ωB97X-D3(BJ) run on gaseous GaBr3(thf), name: tribromo(tetrahydrofuran)gallium finished: largest Br-Ga-O angle = 102 degrees